{"formula": "hafnon (HfSiO4)", "case": "titanium replacing hafnium paired with a silicon-on-hafnium antisite defect (Ti_{Hf}–Si_{Hf}), in its lowest form at each charge", "xc": "HSE06", "remark": "not checked against measurements", "trace of the relaxation volume tensor for q = -1, EF at the VBM [Å^3]": -9.2, "relaxation volume (charge state -1, electron reservoir at the CBM) [Å^3]": -13.1}
{"formula": "gaseous GaMe2(iPr-amd)", "case": "name: (N,N'-diisopropylacetamidinato)dimethylgallium", "xc": "PBE0-D3(BJ)//ωB97X-D3(BJ)", "remark": "not checked against measurements; the ion is at best metastable", "anion vertical detachment energy [eV]": 0.38}
{"formula": "a-InGaZnO4 (6.9 OH/nm²)", "case": "Cl atom (bonded to Ga of the surface; accepting an H bond from O) of reacted TaCl5 (split into Cl4Ta (on In and O) and Cl (on Ga)), coverage 0.86 per nm²", "xc": "PBEsol ΔSCF on r2SCAN+rVV10 geometries", "remark": "not checked against measurements; one small patch, and a learned potential made the glass; the surface is metastable, as it has a lower form; other products may be lower", "Cl 2p3/2 BE shift from the 5-atom average of Cl bonded to Ta in gas-phase TaCl5 [eV]": -3.06}
{"formula": "4H-SiC", "sg": "No. 186", "case": "titanium replacing silicon paired with phosphorus replacing carbon (Ti_{Si}–P_{C}), 4H polytype, charge +1, C3v symmetry", "xc": "RPBE at r2SCAN's lattice", "average distance between the defect P atom and 3 neighboring Si atoms [Å]": 2.163}
{"formula": "F-43m GaP containing 7.7×10²⁰ cm⁻³ of Se_P defects (3.12% of P sites)", "case": "periodic array of neutral dopants, at the undoped r2SCAN lattice, no spin-orbit coupling", "xc": "LAK on r2SCAN geometries", "remark": "not checked against measurements", "doping-induced valence band edge shift (aligned at the host cores) [eV]": -0.060, "VBM spectral weight [%]": 99, "Se character of the VBM [%]": 1.7, "ΔEC on doping (host-core aligned) [eV]": -0.062, "CBM spectral weight [%]": 89, "projection of the CBM state onto Se [%]": 3.3}
{"formula": "polar orthorhombic ZrO2 (space group Pca2_1) with 6.25% of the cations replaced by Mg and 6.25% by W", "case": "stress-free, one quasi-random Zr28Mg2W2O64 cell, uniform polarization reversal through the tetragonal structure", "xc": "PBEsol", "remark": "the same calculation in r2SCAN+rVV10 missed its lab check; real films switch at far lower fields", "forward-switching intrinsic Ec, from the steepest gradient of the energy–polarization path [MV/cm]": 8.0, "intrinsic switching field from the maximum slope of the energy path, backward [MV/cm]": 8.4}
{"formula": "amorphous HfO2 with 6.7 F atoms/nm²", "case": "O atom (bonded to H and O, and to Hf of the surface; donating an H bond to F; one of 2 alike) of intact adsorbed H2O2, coverage 0.84 per nm²", "xc": "PBEsol ΔSCF on r2SCAN+rVV10 geometries", "remark": "not checked against measurements; one small patch, and a learned potential made the glass; the surface is metastable, as it has a lower form; a bond of the surface opens; less sure, as electrons probably drifted into a level that the hole pulls down", "O 1s BE shift (ref. O bound to H and O in H2O2 gas) [eV]": -0.39}
{"formula": "CH3CH2CH3 adsorbed on Rh(100)", "xc": "rev-vdW-DF2", "remark": "this method missed its lab check on binding energies", "harmonic ΔG_ads at 200 °C, 10 Pa [eV]": 0.62, "harmonic ΔG_ads at 300 °C, 10 Pa [eV]": 0.83, "harmonic ΔG_ads at 400 °C, 10 Pa [eV]": 1.05}
{"formula": "hexafluorobutadiene adsorbed on GaN(0001), with NH2 on three in four of the top Ga atoms and NH3 on the rest", "case": "coverage 0.95 per nm², intact", "xc": "HSE06-D3//r2SCAN+rVV10", "remark": "not checked against measurements; the slab has an unscreened polarization field; at best metastable, as a reacted form is lower in r2SCAN+rVV10", "energy of adsorption, negative when adsorption is favorable [eV]": -0.37}
{"formula": "Ge", "case": "phosphorus substitutional paired with a phosphorus substitutional (P_{Ge}–P_{Ge}), net spin 0 μB at charge +2 and 1 μB at charge +1", "xc": "HISS + one-dimensional multiphonon theory with HSE06 coupling", "remark": "the pair isn't bound at some charges; other routes probably dominate; such values missed their lab check badly, and real capture can be far faster", "σp(T = 300 K) for direct multiphonon capture of a hole at a defect of charge +1 [cm²]": 5.2e-23}
{"formula": "amorphous 1:3:6 indium-gallium-zinc oxide", "case": "O atom (bonded to 1 Ga and 3 Zn; 2.68 Å from the defect) at interstitial H (charge +1; as a hydroxyl; nearest metals Zn at 2.3 Å, Zn at 2.4 Å, Zn at 2.5 Å, Ga at 2.8 Å and Zn at 2.8 Å)", "xc": "r2SCAN", "remark": "such values missed their lab check; a learned potential made the glass", "C_Q (e²qQ/h) of ¹⁷O [MHz]": 2.12, "quadrupole asymmetry parameter η": 0.76}
{"formula": "gas-phase addition pathway from MoO2Br2 + HCOOH to MoO(HCOO)(OH)Br2", "xc": "ωB97X-D3(BJ)", "q(Mo) (Hirshfeld, product) [e]": 0.87}
{"formula": "Ru(CO)5 adsorbed on Ru(0001) precovered with 7.5 CO per nm²", "case": "1.59 nm² cell", "xc": "RPBE//rev-vdW-DF2", "remark": "the same calculation in rev-vdW-DF2 missed its lab check on clean surfaces; a ligand is bound by another atom than usual; an adsorbed state may be short-lived; it may split as it lands", "ΔΔE_ads vs. clean surface (positive = weaker binding) [eV]": 2.17}
{"formula": "amorphous form of GaF3", "case": "ligand transfer F* + TiCl4 → Cl* + TiFCl3, which hands Cl to a top Ga atom (originally bonded to 5 F), 1.39 nm² cell", "xc": "HSE06-D3(BJ)//r2SCAN+rVV10", "remark": "not checked against measurements; a ligand has nearly transferred in the adsorbed state; one site of one small amorphous model", "initial-state adsorption energy E_ads (negative values indicate binding) [eV]": -1.26}
{"formula": "gaseous Hf(MeCp)(NMe2)3", "case": "name: tris(dimethylamido)(methylcyclopentadienyl)hafnium", "xc": "G0W0@ωB97X-D3(BJ)//ωB97X-D3(BJ)", "remark": "not checked against measurements", "ionisation energy of occupied level 1, counted from the highest, degenerate levels grouped [eV]": 7.4, "ionisation energy of occupied level 2, counted from the highest, degenerate levels grouped [eV]": 8.0, "ionisation energy of occupied level 3, counted from the highest, degenerate levels grouped [eV]": 8.7, "ionisation energy of occupied level 4, counted from the highest, degenerate levels grouped [eV]": 9.0, "ionisation energy of occupied level 5, counted from the highest, degenerate levels grouped [eV]": 10.8, "ionisation energy of occupied level 6, counted from the highest, degenerate levels grouped [eV]": 12.5}
{"formula": "initially clean Pd(111) after adsorption of 15.3 O atoms per nm²", "case": "removal of one surface atom as PdO(g), 0.79 nm² cell", "xc": "rev-vdW-DF2//r2SCAN+rVV10", "remark": "not checked against measurements; a rebuilt layer, which a real surface needn't reach; an upper bound; its electronic state is in doubt; r2SCAN+rVV10's magnetism here may be an artefact", "E_rem, lowest value among the sites found, any ligands sourced from the surface [eV]": 4.69}
{"formula": "Cl2 on a fluorinated bixbyite Y2O3(111) slab with 3.1 F in bridging sites per nm²", "case": "coverage 0.52 per nm², intact", "xc": "r2SCAN+rVV10", "remark": "partly dissociated, with a bond stretched by over 18%; at best metastable, as a reacted form is lower in r2SCAN+rVV10", "net QTAIM charge of the adsorbate [e]": -0.49, "VL shift upon adsorption [eV]": 0.42}
{"formula": "SiF4 adsorbed on a MnP-type RhSi(011) slab (axes b < a < c), Si-terminated and precovered with 15.2 Si per nm²", "case": "1.58 nm² cell", "xc": "rev-vdW-DF2", "maximum F-Si bond length within the adsorbate [Å]": 1.58}
{"formula": "surface reaction cyclo[CCHCHCHCH]* → CHCHCHCCH* on a NiAl(100) surface terminated by Al", "xc": "rev-vdW-DF2", "breaking C–C bond length in the transition state [Å]": 2.27, "imaginary frequency of the transition state (magnitude, rigid slab) [cm^-1]": 488, "net Bader charge of the adsorbate at the transition state [e]": -2.25, "zero-point vibrational energy correction to the forward reaction barrier [eV]": -0.11}
{"formula": "CH2CCHC(CH)O* → CH2CCHCO* + CH* on Al/Ru-terminated RuAl(110)", "xc": "harmonic transition-state theory on r2SCAN+rVV10//rev-vdW-DF2", "remark": "the same calculation in rev-vdW-DF2 missed its lab check on barriers; the slab's lower magnetic state isn't used", "log10 kf(200 °C) in s⁻¹": 9.3, "log10 kf(300 °C) in s⁻¹": 10.0, "log10 kf(400 °C) in s⁻¹": 10.5, "common logarithm of the rate constant of the back reaction in s⁻¹ per site, at 300 °C and unit coverages": 3.7}
{"formula": "AlH2I adsorbed on Al/Cu-terminated η2-CuAl(001) (axes b < c < a)", "xc": "rev-vdW-DF2", "adsorption-induced change in zero-point energy [eV]": 0.07, "net atoms-in-molecules (AIM) charge of the adsorbate [e]": -0.70, "ΔΦ upon adsorption (1 adsorbate per 1.23 nm²) [eV]": 0.59, "highest harmonic wavenumber of the adsorbate [cm^-1]": 1471}
{"formula": "polar orthorhombic (Pca2_1) HfO2, Mg on 3.12% of cation sites, compensating O vacancies on 1.56% of O sites, uncompensated O vacancies on 3.12% of O sites", "case": "stress-free, one quasi-random Hf31MgO61 cell, single domain, axis 1 the long one and 3 along the polarization as counted from fluorite", "xc": "r2SCAN+rVV10", "remark": "not checked against measurements", "elastic stiffness C11 [GPa]": 378, "elastic stiffness C22 [GPa]": 388, "elastic stiffness C33 [GPa]": 383, "elastic stiffness C23 [GPa]": 129, "elastic stiffness C13 [GPa]": 115, "elastic stiffness C12 [GPa]": 148}
{"formula": "Ir atom inserted into amorphous Ga2O3", "case": "charge 0, mean over cells' lowest sites", "xc": "r2SCAN", "remark": "a learned potential made the glass; charge or spin leaves the guest in some cells", "QTAIM charge of Ir [e]": 0.55, "total magnetisation [Bohr magnetons]": 1}
{"formula": "clean In0.5Ga0.5As(110)", "case": "F atom (bonded to Ga of the surface) of reacted ClF3 (split into Cl (on As and In), F (on Ga), F (on In) and F (on Ga and In)), coverage 0.69 per nm²", "xc": "HSE06 ΔSCF on r2SCAN+rVV10 geometries", "remark": "its lab check passed, but had no case like this; the alloy is an ordered stand-in; other products may be lower", "binding energy Eb of the fluorine 1s level with respect to the vacuum level of the surface without adsorbates (calibrated to one measured line) [eV]": 688.32}